DFT results

crystal	symmetry	functional	distance between the nearest gold and fluorine atoms [Å]	distance between the nearest mercury and fluorine atoms [Å]
tetragonal Au2F8Hg	P4/mcc	r2SCAN meta-GGA	1.94	2.38